Calculated properties

gaseous W(CO)3(NH3)⁺, doublet, cation of: amminetricarbonyltungsten | ωB97X-D3(BJ) | maximum Hirshfeld spin on an individual carbonyl ligand 0.14 | Hirshfeld spin on the ammonia ligand 0.03
gaseous Ru(CO)4(SMe2)⁺, doublet, cation of: tetracarbonyl(dimethyl sulfide)ruthenium | ωB97X-D3(BJ) | maximum Hirshfeld spin on an individual carbonyl ligand 0.09 | Hirshfeld spin population on the dimethyl sulfide ligand 0.05
gaseous Ru(CO)2(CNMe)⁺, doublet, cation of: dicarbonyl(methyl isocyanide)ruthenium | ωB97X-D3(BJ) | maximum Hirshfeld spin on an individual carbonyl ligand 0.01 | Hirshfeld spin population on the methyl isocyanide ligand 0.01
gaseous Mo(CO)3(PF3)⁺, doublet, cation of: tricarbonyl(trifluorophosphine)molybdenum | ωB97X-D3(BJ) | maximum Hirshfeld spin on an individual carbonyl ligand 0.10 | Hirshfeld spin population on the trifluorophosphine ligand 0.07
gaseous W(CO)4(PH3)⁻, doublet, anion of: tetracarbonyl(phosphine)tungsten | ωB97X-D3(BJ) | maximum Hirshfeld spin on an individual carbonyl ligand 0.25 | Hirshfeld fragment spin of the phosphane ligand 0.09
gaseous Mo(CO)3(CNMe)⁻, doublet, anion of: tricarbonyl(methyl isocyanide)molybdenum | ωB97X-D3(BJ) | maximum Hirshfeld spin on an individual carbonyl ligand 0.21 | Hirshfeld spin population on the methyl isocyanide ligand 0.46
gaseous Ru(CO)4(NH3)⁺, doublet, cation of: amminetetracarbonylruthenium | ωB97X-D3(BJ) | maximum Hirshfeld spin on an individual carbonyl ligand 0.09 | Hirshfeld spin on the ammonia ligand 0.03
gaseous Ru(CO)3(PH3)⁻, doublet, anion of: tricarbonyl(phosphine)ruthenium | ωB97X-D3(BJ) | maximum Hirshfeld spin on an individual carbonyl ligand 0.14 | Hirshfeld fragment spin of the phosphane ligand 0.11
gaseous Ni(CO)2(OH2)⁺, doublet, cation of: aquadicarbonylnickel | ωB97X-D3(BJ) | maximum Hirshfeld spin on an individual carbonyl ligand 0.03 | Hirshfeld spin population on the aqua ligand 0.03
gaseous Fe(CO)4(SMe2)⁺, doublet, cation of: tetracarbonyl(dimethyl sulfide)iron | ωB97X-D3(BJ) | maximum Hirshfeld spin on an individual carbonyl ligand 0.02 | Hirshfeld spin population on the dimethyl sulfide ligand 0.03
gaseous Fe(CO)3(OH2), name: aquatricarbonyliron | ωB97X-D3(BJ) | maximum Hirshfeld spin on an individual carbonyl ligand 0.00 | Hirshfeld spin population on the aqua ligand 0.05
gaseous Ru(CO)3(thf)⁻, doublet, anion of: tricarbonyl(tetrahydrofuran)ruthenium | ωB97X-D3(BJ) | maximum Hirshfeld spin on an individual carbonyl ligand 0.14 | Hirshfeld spin population on the tetrahydrofuran ligand 0.05
gaseous Mn(MeCp)(CO)3⁻, doublet, anion of: tricarbonyl(methylcyclopentadienyl)manganese | ωB97X-D3(BJ) (remark: a structure keeps a stray imaginary mode; the ion is at best metastable) | maximum Hirshfeld spin on an individual carbonyl ligand 0.09